Simulation summary

MoCl4 surface species on a Mo3Si(110) slab with silicon termination; rev-vdW-DF2; ΔE_ZPE upon adsorption: 0.03 eV; net adsorbate charge (Bader partitioning of the electron density): -1.38 e; work function change upon adsorption at one adsorbate per 1.35 nm²: 0.32 eV; upper end of the adsorbate's harmonic vibrational spectrum: 288 cm-1
nitrogen incorporated in place of oxygen in an amorphous In-Ga-O network (In-to-Ga ratio of 2 to 1), E_F at CBM, vs. ½N2 and ½O2, original O-site coordination: 1 Ga (1.90 Å) + 2 In (2.03, 2.18 Å); DD-PBE0 (remark: a learned potential made the glass; not checked against measurements, and a related check on crystals missed; one site in one model); formation energy in charge state +1: 5.23 eV; formation energy in charge state -1: 4.37 eV